hybrid DFT (HSE06) predicts that SrSeO3 (P2_1/m) has a theoretical VBM–CBM gap of 5.11 eV.
hybrid DFT (HSE06) predicts that LiAsTeO6 (P312) has a theoretical VBM–CBM gap of 4.73 eV.
hybrid DFT (HSE06) gives Li2CaTiO4 (Pnma) a theoretical VBM–CBM gap of 6.47 eV.
DFT (r2SCAN) predicts that Nb7Mo2O9 (P4/mmm) has a theoretical VBM–CBM gap of 0.00 eV.
DFT-PBEsol predicts that Al2SnSe4 (Cccm) has a theoretical VBM–CBM gap of 1.64 eV.
hybrid DFT (HSE06) gives Ga3RhO6 (R-3) a theoretical VBM–CBM gap of 3.70 eV.
DFT (r2SCAN) gives YRhIn (P-62m) a theoretical VBM–CBM gap of 0.00 eV.
DFT (r2SCAN) gives Sr3SiO5 (I4/mcm) a theoretical VBM–CBM gap of 4.66 eV.
hybrid DFT (HSE06) gives Na26InNb7O32 (P1) a theoretical VBM–CBM gap of 4.33 eV.
hybrid DFT (HSE06) gives Ca2(O2)(OH)2 (R-3m) a theoretical VBM–CBM gap of 4.92 eV.
hybrid DFT (HSE06) gives BeGaAl2GeN5 (Cmc21) a theoretical VBM–CBM gap of 3.98 eV.
hybrid DFT (HSE06) predicts that Rb8Hg4AlVSi2Te16 (P-42m) has a theoretical VBM–CBM gap of 1.29 eV.